{"compound": "BaCaSnBi", "space_group": "Pmmm, #47", "method": "HSE06 hybrid DFT", "remark": "doubtful: the cell and its end members may not have kept one structure", "E_mix (ref. Ca2SnBi and Ba2SnBi, both P4/mmm) [meV per atom]": 51.98}